ωB97M-V//ωB97X-D3(BJ) run on gaseous HfCp2, name: bis(cyclopentadienyl)hafnium (remark: the singlet is spin-contaminated, so the true gap is probably about twice this; a ground state's spin is unsure) finished: singlet–triplet electronic energy gap (ES − ET) = 0.03 eV
ωB97M-V//ωB97X-D3(BJ) run on gas-phase ion-pair formation e⁻ + IrCp(CO)(N2) → IrCp(N2)⁻ + CO⁺ + e⁻ (remark: not checked against measurements) finished: minimum energy thermochemically required for the reaction at 0 K = 15.74 eV
DFT (LDA) run on wurtzite AlN with Ga on 4.17% of the cation sites and La on 4.17% of the cation sites, stress-free, one quasi-random Al44Ga2La2N48 cell (remark: the same calculation in r2SCAN+rVV10 missed its lab check) finished: ε∞ (E ⊥ c) = 4.79, ion-clamped dielectric constant parallel to c = 4.96
PBEsol on r2SCAN geometries run on excess Mo atom in non-crystalline HfSiO4, charge state +3, EF at midgap, averaged over the lowest-energy site of each cell (remark: not checked against measurements; a learned potential made the glass) finished: heat of solution relative to bulk Mo = 2.84 eV, solution energy (atomic Mo reference) = -4.27 eV
transition-state theory on rev-vdW-DF2//r2SCAN+rVV10 run on a-SiO2 with an OH site density of 4.1 sites/nm², reaction O-H* + MoCp2H2 → O-MoH(C5H5)2* + H2 (MoCp2H2 = bis(cyclopentadienyl)dihydridomolybdenum) at a full inhibitor layer of bis(dimethylamino)dimethylsilane (bound by SiMe2(NMe2)2 + H* → SiC4H12N* + C2H7N; 2.1 per nm²), less one molecule per cell,, 1.45 nm² supercell, gas pressure 10 Pa (remark: not checked against measurements; a spectator ligand has slipped on or left its metal; includes a rearrangement of the surface; one patch of a glass that a learned potential made; the reference layer relaxed to a lower form; the slab has a lower form; with estimated vibrations) finished: Ea(from adsorbed state, 250 °C) in the Arrhenius rate law = 2.58 eV, log10(k/s⁻¹) from the adsorbed state at 250 °C = -12.2, lg(k_rev/s⁻¹), T = 250 °C = -9.7, log10 γ (γ = reaction probability per collision) at 250 °C = -23.7
r2SCAN-D4//ωB97X-D3(BJ) run on gaseous HOCH2CH2OH, name: ethylene glycol finished: adiabatic IE = 9.20 eV
DFT (LDA) run on Sc-substituted wurtzite GaN (8.33% cation-site substitution), film orientation (0001), biaxial strain +3%, one Ga44Sc4N48 SQS, switching path: uniform, via layered hexagonal (remark: the same calculation in r2SCAN+rVV10 missed its lab check; real films switch at far lower fields) finished: forward-switching intrinsic Ec, from the steepest gradient of the energy–polarization path = 29.6 MV/cm, intrinsic coercive field from the maximum slope of the switching path, backward = 29.6 MV/cm
r2SCAN+rVV10 run on Ca/Ta co-doped rocksalt GaN with 16.7% Ca and 8.33% Ta on the cation sites, no applied stress, one SQS realization with cell contents Ga36Ca8Ta4N48 finished: mean Bader charge on Ga atoms = 1.65 e, mean Bader charge on Ta atoms = 2.62 e, mean Bader charge on Ca atoms = 1.46 e, mean Bader charge on N atoms = -1.70 e
ωB97M-V//ωB97X-D3(BJ) run on gaseous MoCp2Br, name: bromobis(cyclopentadienyl)molybdenum (remark: spin-contaminated) finished: Mo 4d character of the orbital vacated on vertical ionization = 70 %, C 2p character of the orbital vacated on vertical ionization = 17 %, Br 4p character of the orbital vacated on vertical ionization = 11 %, rms radius of the hole orbital for vertical ionization = 1.7 angstrom
DD-PBE0 on HSE06 geometries run on 4H-carborundum, nitrogen-oxygen pair (N_C–O_i), 4H polytype, charge 0, spin 1/2, on the quasi-cubic site of C, about Cs symmetry, nucleus: Si with 1 N at 1.81 Å and 3 C at 1.87 Å, 2.73 Å from the atom with the most spin (remark: this charge is never the stable one) finished: site spin magnetisation (Voronoi-cell integration) = 0.059 electrons
BEEF-vdW on rev-vdW-DF2 geometries run on bare (101)-oriented anatase TiO2 substrate, ordered monolayer of the alcohol C18H38O (R-OH → RO* + H*, R = octadecyl, H* on a surface anion), 3.45 × 10¹⁴ molecules/cm², 2 per cell (remark: this kind of calculation missed its lab check; such changes were mostly too negative; protons moved, so the layer isn't quite the equation's product) finished: ΔΦ (vacuum level shift, no band bending) = -1.71 eV
ωB97X-V run on reactant complex (RC) of the oxidative addition Ru(C6H6)(g) + SiH2Cl2(g) → Ru(SiH2Cl)(C6H6)Cl(g), triplet state finished: sum of Hirshfeld atomic charges Σq over the fragment from reactant 1 = 0.01 e, fragment spin population of reactant 1 = 2.00
DFT-HSE06 run on V_O–N complex near the a-Al2O3/bixbyite In2O3(001) interface, at a depth of 2.4 Å from interface 1 in bixbyite In2O3 (remark: one site in one model; this method missed its lab check) finished: isotropic part of the 14N hyperfine tensor at the atom with the largest spin, charge state 0 = 23.9 MHz
r2SCAN ΔSCF on r2SCAN+rVV10 geometries run on clean α-Al2O3(0001), C atom (in C2H3O2; bonded to 3 H and C) of reacted acetic acid (split into C2H3O2 (on Al) and H (on O)), surface concentration Γ = 0.73 nm⁻² (remark: not checked against measurements; other products may be lower) finished: C 1s core-level shift (CLS) from the line of C with bonds to 3 H and to C in gas-phase AcOH = -0.91 eV, initial-state contribution to the C 1s core-level shift relative to C bonded to 3 H and C in gas-phase AcOH = -0.11 eV, relaxation contribution to the C 1s chemical shift, referenced to carbon bonded to 3 H and one C in the free AcOH molecule = -0.80 eV
DFT-r2SCAN run on amorphous oxide with a metal composition of In:Ga:Zn = 4:1:1, O atom (bonded to 3 In and 1 Zn; 3.36 Å from the defect) at interstitial H (charge +1; as a hydroxyl; nearest metals In at 2.7 Å, In at 2.7 Å, In at 2.8 Å, In at 3.0 Å and In at 3.1 Å) (remark: not checked against measurements; a learned potential made the glass; the structure isn't a minimum in HSE06; includes a lasting rearrangement of the glass; without the cell's charged background, about 0.2 eV higher per unit of positive charge; with the core hole its sign may differ) finished: initial-state O 1s core-level binding energy shift relative to the O average in the defect-free film = -0.09 eV, initial-state O 1s core-level binding energy shift relative to the same atom in the defect-free structure = -0.17 eV
ωB97M-V/SMD//B3LYP-D4 run on second intermediate in the aqueous cleavage of the Ge-Ge bond of GeH(GeH3)F-GeH3 (a cluster model of germanium) by HF2⁻, 3 further explicit waters, etchant at 1 mol/L, associative path; at this point: with the bond broken and a new group on the center finished: IAO charge on the central Ge atom = 1.11 e, intrinsic atomic orbital (IAO) charge of the departing germanium = -0.39 e